Simulation summary

transition-state theory on rev-vdW-DF2//r2SCAN+rVV10 (no better than guessing on published processes) gives the initial uptake of Mo(C6H6)2 with no inhibitor on bare TiN(100) against amorphous Al2O3 terminated by 7.2 OH per nm² (precursor at 10 Pa) (remark: this method missed its lab check on sticking probabilities; first steps on ideal surfaces, not a film's selectivity; one patch of a glass that a learned potential made; the slab has a lower form; this approach missed its lab check on selectivity; uptake on Al2O3 is rough) a log10 of the uptake rate on TiN(100) over that on Al2O3 at 150 °C of 7.4, a log10 of the uptake rate on TiN(100) over that on Al2O3 at 250 °C of 5.8 and a log10 of the uptake rate on TiN(100) over that on Al2O3 at 350 °C of 4.8.